{"compound": "beta-Si3N4", "system": "Al_Si center, charge 0, spin 1/2, about Cs symmetry, nucleus: N with 2 Si at 1.77 Å and 1 Al at 1.91 Å, with the most spin", "method": "hybrid DFT (HSE06)", "nitrogen-14 hyperfine interaction tensor eigenvalue closest to zero [MHz]": -9.55, "¹⁴N principal hyperfine coupling constant (middle by magnitude) [MHz]": -9.61, "largest-magnitude principal value of the ¹⁴N hyperfine tensor [MHz]": 92.5, "core spin-polarisation contribution to the ¹⁴N Fermi contact term [MHz]": -33.9}